Computed values

Ca₁₁Al₁₄O₃₂ (C2, no. 5), Au substituting for Al (Au_{Al}) | the study of a defect (r2SCAN, against HSE06's band edges, with one trapped carrier's self-interaction removed) | defect's formation energy in mid-gap, under the growth that favours it 2.73 eV
Zn₅Se₄S (I4̄m2, no. 119) | DFT (r2SCAN) | formation energy -0.87 eV per atom
Ca3Pt2Zn (Pnma), neutral Pt vacancy | DFT (r2SCAN) | change of the net moment by a vacancy 0.00 μB
Ti₃C₂P (P6₃/mmc, no. 194), (112̄0) slab | DFT (r2SCAN) (remark: on (11−20), with the saddle 0.29 eV below the gas) | barrier to splitting gaseous H2 in r2SCAN 0 eV
AcTe (Fm3̄m, no. 225) | r2SCAN+rVV10 | volume 37.1 Å³ per atom
CaRh₂Sn₄ (Pnma, no. 62) | DFT (r2SCAN) | shear modulus 43 GPa | Young's modulus 113 GPa
Ba₃InN (C2/m, no. 12) | DFT (r2SCAN) | largest atomic moment 0.55 μB | magnetisation 0.00 T | size of the spin polarisation at Fermi level 0.00 % | lead of parallel spins over the best other order -50 meV per magnetic atom
wurtzite-stannite copper zinc silicon sulfide | hybrid DFT (HSE06) | calculated band gap 2.72 eV [lab value: band gap = 2.94 eV (orthorhombic, wurtzite-derived)]
C₆ON₄ (P2₁/c, no. 14) | hybrid DFT (HSE06) | calculated band gap 5.80 eV
Ruddlesden-Popper dicalcium manganate (I4₁/acd, no. 142) | DFT (r2SCAN) | elongation of the equilibrium shape 1 | flatness of the equilibrium shape 1.21 | share of the equilibrium shape on its main form of face 39 % | mean surface energy of the equilibrium shape 1.073 J/m² | formation energy of a 5 nm particle -2.712 eV per atom | sphericity of the equilibrium shape 0.86
Hf₂Ni₆Pt (C2/m, no. 12), (021) slab, treated as non-magnetic | DFT (r2SCAN) | surface energy 2.35 J/m²
Sb₃AsTe₆ (P2₁/m, no. 11) | r2SCAN+rVV10 | density 5.96 g/cm³ | energy above competing phases 42 meV/atom | cohesive energy 2.70 eV/atom